Calculated properties

Crystal & Space group & Theory & Remark & Result \\
\hline
PaNdSe$_4$ & C2/m & r2SCAN+rVV10 & 4f levels left out & calculated direct gap E$_g$^dir 1.16 eV; calculated band gap including spin-orbit coupling 0.93 eV; calculated smallest same-k valence-to-conduction gap with SOC 0.98 eV \\
Ta$_3$YN$_6$ & P2$_1$/m & HSE06 hybrid DFT & - & calculated direct gap E$_g$^dir 1.30 eV; calculated band gap including spin-orbit coupling 1.29 eV; calculated smallest same-k valence-to-conduction gap with SOC 1.29 eV \\
MnRbICl$_6$ & Cm & HSE06 hybrid DFT & - & calculated direct gap E$_g$^dir 1.25 eV; calculated band gap including spin-orbit coupling 1.15 eV \\
C$_8$H$_{14}$N$_2$O$_7$ & P-1 & HSE06 hybrid DFT & - & calculated direct gap E$_g$^dir 5.62 eV; calculated band gap including spin-orbit coupling 5.60 eV \\